First-principles data

V2CAl (space group R-3m), at the lattice parameters of V2CSn
functional: r²SCAN
density of states N(E) averaged over approximately EF ± 0.2 eV: 0.879 states/eV per atom
mean Fermi speed: 2.697 10⁵ m/s
direction-averaged ωp: 3.936 eV
bare in-plane plasma frequency ωp,ab: 3.983 eV
c-axis Drude plasma frequency: 3.840 eV
orientation-averaged ρλ product: 10.56 10⁻¹⁶ Ω m²

LaRu2Al2 (space group I4/mmm)
functional: r2SCAN+SOC
density of states N(E) averaged over approximately EF ± 0.2 eV: 0.523 states/eV per atom

ScRh2PtB (space group P4/mmm), at the lattice parameters of ScRh2NiB
functional: LDA
density of states N(E) averaged over approximately EF ± 0.2 eV: 0.077 states/eV per atom

VCr2 (space group I4/mmm)
functional: r²SCAN
density of states N(E) averaged over approximately EF ± 0.2 eV: 0.488 states/eV per atom
mean Fermi speed: 5.507 10⁵ m/s